Calculated properties

## BaCuSe2 [P4/nmm, No. 129]
r2SCAN+rVV10 results
volume: 25.1 Å^3/atom